compound; space group; method; average distance from Hf to its 6 nearest neighbors [Å]
Hf2TiVO8; P-1; PBEsol; 2.070
ordered Zr0.25Hf0.75O2; C2/m; PBE; 2.097